Simulation summary

Calculations on an isolated slab of 4 cation layers cleaved from bulk rutile TiO2 (P42/mnm) along the (110) plane (bare slab subjected to a biaxial strain of -2%) with HSE06 on r2SCAN+rVV10 geometries (remark: not checked against measurements; these methods wrongly put other TiO2 phases below rutile) yield an energy relative to the bulk rutile (P42/mnm) phase without strain of 155.8 meV per cation and an energy of the equally strained crystal that it was cut from relative to the bulk rutile (P42/mnm) phase without strain of 43.1 meV per cation.